clean Cu2O(111), surface Cu atom (bonded to O, and to O of the adsorbate; 0.5 Å below the adsorbate-free surface's top heavy atom; one of 2 alike) beside reacted 2,2,6,6-tetramethyl-3,5-heptanedione (enol) (split into C11H19O2 (on Cu) and H (on O)), coverage 0.81 per nm²
functional: HSE06 ΔSCF on r2SCAN+rVV10 geometries
remark: its lab check passed, but had no case like this; another termination may be more stable; the surface is metastable, as it has a lower form; includes a rearrangement of the slab; other products may be lower; less sure for a transition metal in a compound
XPS chemical shift of Cu 2p3/2 from the substrate component: 0.23 eV